Simulation summary

DFT-LDA run on theta-CuGa₂ finished: density of states within about 0.4 eV of the Fermi level = 0.250 states/eV per atom
PET-MAD-S 1.6 (machine-learned potential) run on Ca4MgTe5 [R-3m] finished: shear modulus (Hill average) = 26.19 GPa, Young's modulus (Hill average) = 65.00 GPa, elastic constant C11 = 73.51 GPa, elastic constant C12 = 24.62 GPa, elastic constant C13 = 26.87 GPa, elastic constant C33 = 72.97 GPa
HSE06 hybrid DFT run on modified spinel zinc silicate, point defect Sn_Si, on 1 of 4 sublattice sites finished: theoretical widest gap near the Fermi level = 3.324 eV, theoretical gap between filled and empty levels = 3.324 eV [expt.: undoped Zn2SiO4 (willemite, R-3): band gap = 5.4 eV]
mBEEF run on Fe1 Hf2 In1(110) surface [P4/mmm], 10.7 Å thick film finished: work function = 4.19 eV
SOGGA11 run on Ag1 Au7 In2 Sb2 [I4/mmm], point defect Pb_Sb, on 1 of 4 sublattice sites finished: density of states within about 0.4 eV of the Fermi level = 0.399 states/eV per atom
SevenNet-l3i5+D3(BJ) (machine-learned potential) run on scandium oxychloride (ScOCl) [Pmmn], ultrathin sheet, 3-layer finished: cleavage energy = 0.22 J/m²
MS1 run on Al3 Nb2 Zn1 [P6₃/mmc] (remark: doubtful: it includes the strain energy of another functional's geometry) finished: energy of formation = -0.35 eV per atom
HSE06 hybrid DFT run on Pb6HfO8 [Fm-3m] finished: volume = 18.0 Å³ per atom